Fe4PbSi3 (R3, No. 146) was studied in LDA, where its theoretical electronic band gap equals 0.00 eV.

Mo3Ag (P2/m, No. 10) was studied in EAM (force field), where its lowest Γ-point phonon frequency excluding acoustic modes (imaginary reported as negative) equals 117.3 cm-1.